A Zn atom (with a share of the trapped electrons; neighbours O at 1.98, 2.20 and 2.23 Å; nearest metal Ga at 2.42 Å; 1.77 Å from the defect) at an O vacancy (charge 0; the missing O was bonded to 1 Ga and 2 Zn; nearest metals Ga at 1.4 Å, Zn at 1.8 Å, Ga at 2.9 Å, Zn at 3.1 Å and Ga at 3.8 Å) in low-density a-InGaZnO<sub>4</sub> (ρ = 5.53 g/cm³) was studied in r2SCAN ΔSCF (remark: not checked against measurements; a learned potential made the glass), where its core-level Zn 2p binding-energy shift (relative to its element's mean in the defect-free film) equals 0.13 eV.